First-principles data

MgGaTlSe2Te2 (C2), +3% shear strain between [001] and [010] by PBEsol (remark: without LO-TO splitting) => ω_max(Γ) 257 cm^-1
GaIn3As3Sb (Pm), +1.5% uniaxial strain along [001], other dimensions held by SOGGA11 (remark: without LO-TO splitting) => ω_max(Γ) 237 cm^-1
TaRuO4 (I41md) by r2SCAN (remark: without LO-TO splitting) => ω_max(Γ) 803 cm^-1
TaPt2 (Cmcm), +3% shear strain between [001] and [100] by r2SCAN (remark: without LO-TO splitting) => ω_max(Γ) 181 cm^-1
AuRb3KICl2 (Pm) by PBEsol (remark: without LO-TO splitting) => ω_max(Γ) 128 cm^-1
Zn2CuAg (I-4m2) by PBEsol (remark: without LO-TO splitting) => ω_max(Γ) 197 cm^-1
Al6PAs2Sb3 (P3m1), +0.75% biaxial strain in the (0001) plane by r2SCAN (remark: without LO-TO splitting) => ω_max(Γ) 424 cm^-1
full-Heusler Co2MnSi, +1% biaxial strain in the (001) plane, other dimensions held by HSE06 (remark: without LO-TO splitting) => ω_max(Γ) 305 cm^-1
AlIn3N3As (Cm) by PBEsol (remark: without LO-TO splitting) => ω_max(Γ) 635 cm^-1
Mo2CrTa3 (P4/mmm), on the lattice of Ta3WMo2 by PET-OMat-S (machine-learned potential) (remark: without LO-TO splitting) => ω_max(Γ) 235 cm^-1
WN2 (Fd-3m) by PBEsol (remark: without LO-TO splitting) => ω_max(Γ) 1232 cm^-1
GaAcCaO4 (I4mm) by r2SCAN (remark: without LO-TO splitting) => ω_max(Γ) 660 cm^-1
Y6C3Se2S (C2/m), +1% biaxial strain in the (001) plane by PET-MAD-S 1.6 (machine-learned potential) (remark: without LO-TO splitting) => ω_max(Γ) 454 cm^-1
ZrRu4Si3 (P4/mmm) by MACE-MPA-0 (machine-learned potential) (remark: without LO-TO splitting) => ω_max(Γ) 391 cm^-1
AlCoMn2 (F-43m), +1% uniaxial strain along [001] by r2SCAN (remark: without LO-TO splitting) => ω_max(Γ) 338 cm^-1
Cd3BeTe3S (Cm) by PET-MAD-S 1.6 (machine-learned potential) (remark: without LO-TO splitting) => ω_max(Γ) 505 cm^-1
Au5Ag (P-62m), +2.25% shear strain between [0001] and [11-20] by PBEsol (remark: without LO-TO splitting) => ω_max(Γ) 156 cm^-1
LiCsGeF6 (P312), +3% biaxial strain in the (0001) plane by SevenNet-l3i5 (machine-learned potential) (remark: without LO-TO splitting) => ω_max(Γ) 556 cm^-1
AlGa5P4Sb2 (Pmm2), +0.75% biaxial strain in the (001) plane by PBEsol (remark: without LO-TO splitting) => ω_max(Γ) 404 cm^-1
AuScSe2 (P-3m1) by MACE-MPA-0+D3(BJ) (machine-learned potential) (remark: without LO-TO splitting) => ω_max(Γ) 207 cm^-1
Al3GaPAs3 (Amm2), -1.5% biaxial strain in the (001) plane by r2SCAN (remark: without LO-TO splitting) => ω_max(Γ) 418 cm^-1
Mg2AgInSe4 (I-42m), at 4 GPa by r2SCAN (remark: without LO-TO splitting) => ω_max(Γ) 314 cm^-1
AlFe2Si (P4/mmm), -3.6% biaxial strain in the (100) plane, other dimensions held by PBEsol (remark: without LO-TO splitting) => ω_max(Γ) 453 cm^-1
Al2GaInN4 (I-42m) by r2SCAN (remark: without LO-TO splitting) => ω_max(Γ) 677 cm^-1
ordered Sn0.1Ge0.3Si0.6 (R3m), +1.2% biaxial strain in the (0001) plane by r2SCAN (remark: without LO-TO splitting) => ω_max(Γ) 478 cm^-1
GaAgFr2F6 (Fm-3m), -1.5% biaxial strain in the (111) plane by PBEsol (remark: without LO-TO splitting) => ω_max(Γ) 488 cm^-1
AlBAsSb (Pmm2), +1% biaxial strain in the (001) plane by r2SCAN (remark: without LO-TO splitting) => ω_max(Γ) 559 cm^-1
Bi2SeO6 (Ccce) by MACE-MPA-0 (machine-learned potential) (remark: without LO-TO splitting) => ω_max(Γ) 773 cm^-1
Al2InGa2As5 (Cm), +1.2% biaxial strain in the (010) plane by HSE06 (remark: without LO-TO splitting) => ω_max(Γ) 357 cm^-1
RhMnF6 (R-3) by PET-OMat-S (machine-learned potential) (remark: not the ground state; without LO-TO splitting) => ω_max(Γ) 526 cm^-1
ordered Sn0.5Ge3.5C (I-4m2), -1% biaxial strain in the (100) plane by PBEsol (remark: without LO-TO splitting) => ω_max(Γ) 500 cm^-1
Pb3ZnSn2Te6 (Amm2), on the lattice of Pb3CdSn2Te6 by PBEsol (remark: without LO-TO splitting) => ω_max(Γ) 142 cm^-1